DFT results

Q: What does transition-state theory on r2SCAN+rVV10 give for the reaction SiMe3(NMe2) → SiMe3* + NMe2* (SiMe3(NMe2) = (dimethylamino)trimethylsilane) on bare Cu(110) (1.08 nm² cell, gas at 10 Pa) (remark: this method missed its lab check on sticking probabilities; a lower path may exist; with estimated vibrations)?
A: The lg(A/s⁻¹) for the forward reaction of the adsorbed reactant, T = 250 °C is 12.0 and the log k (base 10, k in s⁻¹) for the surface reaction from the adsorbed state at 250 °C is -1.6.

Q: What does transition-state theory on r2SCAN+rVV10 give for the reaction PhCOOH → C7H5O2* + H* (by O-H scission, opening one of the surface's Si-O bonds; PhCOOH = benzoic acid) on methylated a-SiO2 representing SiOCH, with surface densities of 2.8 nm⁻² for Si-CH3 and 1.4 nm⁻² for OH (1.45 nm² cell, gas at 10 Pa) (remark: this method missed its lab check on sticking probabilities; one patch of a glass that a learned potential made; the slab may have a lower form; with estimated vibrations)?
A: The lg(A/s⁻¹) for the forward reaction of the adsorbed reactant, T = 250 °C is 12.4 and the log k (base 10, k in s⁻¹) for the surface reaction from the adsorbed state at 250 °C is -3.6.

Task: estimate the transition-state theory on r2SCAN+rVV10 result for the reaction OH* + BuSH → SBu* + H2O (BuSH = butanethiol) on amorphous Si2N2O substrate exposing 1.7 NH2, 3.4 OH and 3.4 NH sites per square nanometer (1.18 nm² cell, gas at 10 Pa) (remark: this method missed its lab check on sticking probabilities; its edge-sharing tetrahedra may be unusually reactive; one patch of a glass that a learned potential made; the slab has a lower form; with estimated vibrations).
Answer: lg(A/s⁻¹) for the forward reaction of the adsorbed reactant, T = 250 °C 11.5 and log k (base 10, k in s⁻¹) for the surface reaction from the adsorbed state at 250 °C -4.1

Task: estimate the transition-state theory on r2SCAN+rVV10 result for the reaction [CH2O]* + Mo(NtBu)2(NMe2)2 → NMe2* + [CH2O]Mo(NtBu)2(NMe2)* (Mo(NtBu)2(NMe2)2 = bis(tert-butylimido)bis(dimethylamido)molybdenum) at a full inhibitor layer of trimethoxy(propyl)silane (bound by Si(nPr)(OMe)3 → SiC5H13O2* + CH2O* + ½ H2; 2.0 per nm²), less one molecule per cell, on bare W(110) slab (1.48 nm² cell, gas at 10 Pa) (remark: not checked against measurements; an unconfirmed saddle; the reference layer relaxed to a lower form; with estimated vibrations).
Answer: lg(A/s⁻¹) for the forward reaction of the adsorbed reactant, T = 250 °C 13.1 and log k (base 10, k in s⁻¹) for the surface reaction from the adsorbed state at 250 °C -0.3

Task: estimate the transition-state theory on r2SCAN+rVV10 result for the reaction MoOF4 → MoOF3* + F* (opening one of the surface's Si-N bonds) on a-Si3N4 with an areal density of 4.3 per nm² for NH2 and 4.3 per nm² for NH (1.16 nm² cell, gas at 10 Pa) (remark: this method missed its lab check on sticking probabilities; an electron probably moves on adsorption; its edge-sharing tetrahedra may be unusually reactive; one patch of a glass that a learned potential made; the slab has a lower form).
Answer: lg(A/s⁻¹) for the forward reaction of the adsorbed reactant, T = 250 °C 12.6 and log k (base 10, k in s⁻¹) for the surface reaction from the adsorbed state at 250 °C 5.5

Q: What does transition-state theory on r2SCAN+rVV10 give for the reaction Ru(tmm)(CO)3 → Ru(tmm)(CO)2* + CO* (Ru(tmm)(CO)3 = tricarbonyl(trimethylenemethane)ruthenium) at a full inhibitor layer of 1,2,4-triazole (bound by triazole → C2H2N3* + ½ H2; 5.6 per nm²), less one molecule per cell, on bare TiN(100) (1.78 nm² cell, gas at 10 Pa) (remark: not checked against measurements; a higher saddle may lie on the way; an unconfirmed saddle; its electronic state is in doubt; with estimated vibrations)?
A: The lg(A/s⁻¹) for the forward reaction of the adsorbed reactant, T = 250 °C is 11.3 and the log k (base 10, k in s⁻¹) for the surface reaction from the adsorbed state at 250 °C is -7.0.

Q: What does transition-state theory on r2SCAN+rVV10 give for the reaction Mo(NMe2)4 → C8H23MoN4* + H* (by C-H scission; Mo(NMe2)4 = tetrakis(dimethylamido)molybdenum) at a full inhibitor layer of aniline (bound by aniline → C6H6N* + ½ H2; 2.6 per nm²), less one molecule per cell, on bare Mo(110) slab (1.54 nm² cell, gas at 10 Pa) (remark: not checked against measurements; its electronic state is in doubt; with estimated vibrations)?
A: The lg(A/s⁻¹) for the forward reaction of the adsorbed reactant, T = 250 °C is 9.4 and the log k (base 10, k in s⁻¹) for the surface reaction from the adsorbed state at 250 °C is 4.9.

Task: estimate the transition-state theory on r2SCAN+rVV10 result for the reaction O-H* + Ru(EtCp)(NC4H4) → O-Ru(NC4H4)* + EtCpH (Ru(EtCp)(NC4H4) = (ethylcyclopentadienyl)(pyrrolyl)ruthenium) on amorphous Ta2O5 film surface with an areal OH density of 4.7/nm² (1.27 nm² cell, gas at 10 Pa) (remark: this method missed its lab check on sticking probabilities; one patch of a glass that a learned potential made; the slab has a lower form; with estimated vibrations).
Answer: lg(A/s⁻¹) for the forward reaction of the adsorbed reactant, T = 250 °C 13.0 and log k (base 10, k in s⁻¹) for the surface reaction from the adsorbed state at 250 °C -8.2

Task: estimate the transition-state theory on r2SCAN+rVV10 result for the reaction Ru(EtCp)2 → Ru(EtCp)* + EtCp* (Ru(EtCp)2 = bis(ethylcyclopentadienyl)ruthenium) on O-precovered Ru(0001) (θ = 0.25 ML, hcp hollows, 2×2 structure) (1.01 nm² cell, gas at 10 Pa) (remark: this method missed its lab check on sticking probabilities; a structure isn't fully relaxed; crowded by its periodic images; the saddle may be that of another motion; with estimated vibrations).
Answer: lg(A/s⁻¹) for the forward reaction of the adsorbed reactant, T = 250 °C 13.7 and log k (base 10, k in s⁻¹) for the surface reaction from the adsorbed state at 250 °C -2.9

Q: What does transition-state theory on r2SCAN+rVV10 give for the reaction O-H* + HfCp2Me2 → O-Hf(C5H5)Me2* + CpH (HfCp2Me2 = bis(cyclopentadienyl)dimethylhafnium) on amorphous MoO3 surface bearing 4.1 OH groups per square nanometer, a model of the native oxide on Mo metal (1.46 nm² cell, gas at 10 Pa) (remark: this method missed its lab check on sticking probabilities; an upper limit; from a constrained structure, not a true saddle; one patch of a glass that a learned potential made; with estimated vibrations)?
A: The lg(A/s⁻¹) for the forward reaction of the adsorbed reactant, T = 250 °C is 12.3 and the log k (base 10, k in s⁻¹) for the surface reaction from the adsorbed state at 250 °C is 1.7.

Q: What does transition-state theory on r2SCAN+rVV10 give for the reaction SiMe3(OMe) → SiMe3* + OMe* (with further changes of bonds; SiMe3(OMe) = methoxytrimethylsilane) on amorphous HfO2 film surface with an areal OH density of 6.7/nm² (1.19 nm² cell, gas at 10 Pa) (remark: this method missed its lab check on sticking probabilities; a lower path may exist; one patch of a glass that a learned potential made; with estimated vibrations)?
A: The lg(A/s⁻¹) for the forward reaction of the adsorbed reactant, T = 250 °C is 11.0 and the log k (base 10, k in s⁻¹) for the surface reaction from the adsorbed state at 250 °C is -1.3.

Task: estimate the transition-state theory on r2SCAN+rVV10 result for the reaction MoF6 → MoF5* + F* at a full inhibitor layer of ethanol (bound by EtOH + OH* → C2H5O* + H2O; 5.4 per nm²) on amorphous Al2O3 film surface with an areal OH density of 7.2/nm² (1.11 nm² cell, gas at 10 Pa) (remark: not checked against measurements; one patch of a glass that a learned potential made; the slab has a lower form; with estimated vibrations).
Answer: lg(A/s⁻¹) for the forward reaction of the adsorbed reactant, T = 400 °C 13.2 and log k (base 10, k in s⁻¹) for the surface reaction from the adsorbed state at 400 °C 5.8

Q: What does transition-state theory on r2SCAN+rVV10 give for the reaction N-H* + HfCpCl3 → N-HfCl3* + CpH (HfCpCl3 = trichloro(cyclopentadienyl)hafnium) on AlN(0001) with θ(NH2) = 0.75 and θ(NH3) = 0.25 per top-layer Al atom (1.00 nm² cell, gas at 10 Pa) (remark: this method missed its lab check on sticking probabilities; the polar slab has an unscreened field; the saddle may be that of another motion; with estimated vibrations)?
A: The lg(A/s⁻¹) for the forward reaction of the adsorbed reactant, T = 250 °C is 10.5 and the log k (base 10, k in s⁻¹) for the surface reaction from the adsorbed state at 250 °C is -4.5.

Task: estimate the transition-state theory on r2SCAN+rVV10 result for the reaction O-H* + MoO2Br2 → O-MoOBr2(OH)* on amorphous TiO2 film surface with an areal OH density of 4.1/nm² (1.46 nm² cell, gas at 10 Pa) (remark: this method missed its lab check on sticking probabilities; a higher saddle may lie on the way; an unconfirmed saddle; from a constrained structure, not a true saddle; one patch of a glass that a learned potential made; with estimated vibrations).
Answer: lg(A/s⁻¹) for the forward reaction of the adsorbed reactant, T = 250 °C 12.9 and log k (base 10, k in s⁻¹) for the surface reaction from the adsorbed state at 250 °C 4.2

Q: What does transition-state theory on r2SCAN+rVV10 give for the reaction O-H* + HfCp2Cl2 → O-Hf(C5H5)Cl2* + CpH (HfCp2Cl2 = dichlorobis(cyclopentadienyl)hafnium) on Cu2O(100) with 5.6 bridging OH per 100 Å² (model for the native oxide on copper) (1.43 nm² cell, gas at 10 Pa) (remark: this method missed its lab check on sticking probabilities; with estimated vibrations)?
A: The lg(A/s⁻¹) for the forward reaction of the adsorbed reactant, T = 250 °C is 12.8 and the log k (base 10, k in s⁻¹) for the surface reaction from the adsorbed state at 250 °C is 0.9.

Task: estimate the transition-state theory on r2SCAN+rVV10 result for the reaction Si-H* + PH3 → Si-PH2* + H2 on Si0.5Ge0.5(100)-2×1 surface with one hydrogen atom bonded to each end of every dimer (1.22 nm² cell, gas at 10 Pa) (remark: this method missed its lab check on sticking probabilities; one random arrangement of the alloy; with estimated vibrations).
Answer: lg(A/s⁻¹) for the forward reaction of the adsorbed reactant, T = 250 °C 11.0 and log k (base 10, k in s⁻¹) for the surface reaction from the adsorbed state at 250 °C -8.2